DFT results

Q: What does r2SCAN give for the Σ9 (552)/(-1-12)[1-10] asymmetric tilt grain boundary in bcc W (remark: not checked against measurements; the cut leaves faces that lie above the crystal's plain ones)?
A: The W_sep (work of separation) is 5.21 J/m^2.

Q: What does PBEsol give for the (021) twin boundary in m-HfO2 (remark: not checked against measurements)?
A: The W_sep (work of separation) is 2.23 J/m^2.